First-principles data

La2YO3 (space group P-3m1), -1.2% biaxial strain in the (0001) plane by MACE-MPA-0 (machine-learned potential) → softest optical mode frequency at q = 0 (negative if unstable) 97.24 1/cm